Calculated properties

1. zinc-blende GeSi (space group F$\bar{4}$3m), Co substituting for Si, an ordered alloy, charge -2, spin 3/2, about Td symmetry, nucleus: Si with 4 Ge at 2.39 to 2.40 Å, 7.86 Å from the atom with the most spin, mean of 12 alike: DD-PBE0 on HSE06 geometries spin density integrated over the atom's Voronoi cell 0.007 electrons
2. pristine molybdenum (110) substrate, W atom (bonded to O and 4 Cl, and to 4 Mo of the surface) of intact adsorbed WOCl4, coverage 0.89 per nm²: RPBE ΔSCF on r2SCAN+rVV10 geometries (remark: not checked against measurements; partly dissociated, with a bond stretched by over 18%; at best metastable, as a reacted form is lower; less sure for a transition metal in a compound) ΔBE(W 4f7/2) vs. W bonded to O and 4 Cl in WOCl$_4$(g) (adsorbate-free surface work function added) -6.18 eV
3. a-Si$_3$N$_4$ with 4.3 F/nm² and 4.3 NH/nm², C atom (bonded to H and 2 C; one of 5 alike) of intact adsorbed aniline, coverage 0.86 per nm²: r2SCAN ΔSCF on r2SCAN+rVV10 geometries (remark: not checked against measurements; one small patch, and a learned potential made the glass; the surface is metastable, as it has a lower form) C 1s binding energy shift referenced to the C bonded to H and 2 C in gas-phase C6H5NH2, average of 5 such atoms 0.04 eV, initial-state part of the C 1s shift (relative to C bonded to H and 2 C in gaseous aniline, a mean over 5 such atoms) 1.10 eV, final-state (screening) part of the C 1s shift (relative to C bonded to H and 2 C in gaseous aniline, a mean over 5 such atoms) -1.06 eV
4. 5-fold site on the ScF$_3$(100) surface, reaction Sc* + 3 F* + NH3(g) → Sc vacancy + ScF2(NH2)(g) + HF(g) at a top Sc atom (originally bonded to 5 F), 1.62 nm² cell: ωB97M-V//r2SCAN+rVV10 (remark: r2SCAN+rVV10 missed its lab check on which materials etch; includes a rearrangement of the surface; the vacancy's form may be peculiar to r2SCAN+rVV10) net reaction energy per atom removed 6.70 eV